C2F6Se (P21/m) by SevenNet-0 (machine-learned potential) (remark: doubtful: it includes the strain energy of another functional's geometry) → formation energy -1.18 eV per atom
triclinic C20H14N4 (P-1, No. 2) by G0W0+BSE → binding energy of the lowest zero-momentum exciton 0.863 eV, first bright exciton energy E_X 3.127 eV, refractive index n at 589 nm with electron-hole interaction 1.910